Calculated properties

According to DFT-PBEsol, MgZnHg₄Se₆ [Cm] has a polycrystalline transverse sound velocity of 1.510 km/s and a Debye temperature from elastic constants of 168.1 K.

At the DFT-HSE06 level, germanium disulfide (GeS₂) [Fdd2] shows a formation energy of -0.4 eV atom⁻¹. When GeS2 (phase not stated) is measured, the formation enthalpy is -125.4 kJ/mol (298 K).